| compound | space group | system | method | remark | result |
|---|---|---|---|---|---|
| ordered NiTe0.5Se1.5 | - | neutral Ni vacancy defect (Vac_Ni) (next to 4 Se and 2 Te) in a sheet, 36-atom cell | PBEsol | - | electronic DOS in a window of about ±0.4 eV centered on the Fermi energy 0.464 states/eV per atom |
| YBiSb4O8BrCl | I4mm | - | PBEsol | - | CBM effective mass 0.26 m0 |
| Al2In4N4SbP | Cm | - | r2SCAN | - | electronic DOS in a window of about ±0.4 eV centered on the Fermi energy 0.046 states/eV per atom; arithmetic mean of the Voigt and Reuss shear moduli 49.21 GPa; Young's modulus (Voigt–Reuss–Hill average) 128.2 GPa; mixing energy relative to AlIn2N2P and AlIn2N2Sb in the Imm2 structure 17.22 meV/atom; νH 0.303; polycrystalline longitudinal sound velocity 5.547 km s⁻¹ |
| Ba2HfNbO6 | I4/mmm | - | PBEsol | - | electronic DOS in a window of about ±0.4 eV centered on the Fermi energy 0.228 states/eV per atom |
| ordered ZnS0.25Se0.5Te0.25 | R3m | - | Stillinger-Weber (force field) | - | single-crystal elastic constant C44 30.58 GPa; νH 0.320; polycrystalline longitudinal sound velocity 5.185 km s⁻¹; transverse sound velocity vt of the polycrystalline aggregate 2.668 km s⁻¹; θD from the mean sound velocity 309.7 K |
| Ti5RhPd4 | P4/mmm | - | PET-OMat-S (machine-learned potential) | without LO-TO splitting | highest Γ-point phonon frequency 258 cm^-1 |
| ordered ScTe0.5Se0.5 | R-3m | - | r2SCAN+rVV10 | - | electronic DOS in a window of about ±0.4 eV centered on the Fermi energy 0.563 states/eV per atom |
| CaPdMnGe2 | I-4m2 | - | r2SCAN | - | volume per atom 18.7 A^3/atom |
| Mg2RhBiO6 | R3 | - | B1WC | - | calculated maximum gap around the Fermi energy 1.153 eV; calculated E_gap (HOMO-LUMO) 0.938 eV |
| LiAuP2 | C2/m | (010) slab, 11.3 Å film | PBEsol | - | work function φ 4.85 eV |
| Zr2MgTi5Ru4 | I4/mmm | middle pair | PET-OMat-S (machine-learned potential) | - | energy of the pair relative to the two isolated defects -0.010 eV |
| ordered Hf0.75Zr0.25S0.5Se1.5 | P3m1 | N dopant on a S site (N_S) (site 1 of 2), 1 in 8 | r2SCAN+rVV10 | doubtful | substitution energy E_sub 1.73 eV |
| Sr2OTe | P4/nmm | Bi dopant on a Te site (Bi_Te), 1 in 8 | r2SCAN | - | total spin magnetic moment of the cell 1 μB |
| V6RhCo | Pm-3 | - | r2SCAN | - | electronic DOS in a window of about ±0.4 eV centered on the Fermi energy 0.916 states/eV per atom |
| Zr4BTe4 | C2/m | P dopant on a Te site (P_Te) (4-fold site), 1 in 12 | r2SCAN+SOC | - | electronic DOS in a window of about ±0.4 eV centered on the Fermi energy 0.362 states/eV per atom |
| Pt4Ni3Ga | C2/m | neutral Ga vacancy defect (Vac_Ga), 32-atom cell, from the pure elements | PET-OMat-S (machine-learned potential) | - | E_form 2.50 eV |
| calcium peroxide (CaO2) | Pna21 | (100) slab, 14.0 Å film | r2SCAN | - | surface energy γ 1.32 J/m² |
| Pt2Cu3 | Pm | neutral Cu-on-Pt antisite defect (Cu_Pt) (site 1 of 4), 30-atom cell | HSE06 | - | electronic DOS in a window of about ±0.4 eV centered on the Fermi energy 0.326 states/eV per atom |
| ZrZnGa2 | P4/mmm | - | PBEsol | - | volume per atom 16.2 A^3/atom |
| fergusonite yttrium niobate | C2/c | Se dopant on a Nb site (Se_Nb), 1 in 4 | HSE06 | - | substitution energy E_sub 8.93 eV |
| TiNi9Zn2 | P4/mmm | neutral Ni vacancy defect (Vac_Ni) (site 2 of 4), 48-atom cell, from the pure elements | PBEsol | - | E_form 1.48 eV |
| BiSO3F | P21/m | (010) slab, 14.2 Å film | HSE06 | - | calculated band gap Eg 4.28 eV |
| Ca2RhPdSn4 | Amm2 | Mn dopant on a Rh site (Mn_Rh), 1 in 4 | PBEsol | - | substitution energy E_sub 1.84 eV |
| AcGaF6 | R-3m | (11-20) slab, 7.1 Å film | r2SCAN | - | surface energy γ 0.40 J/m² |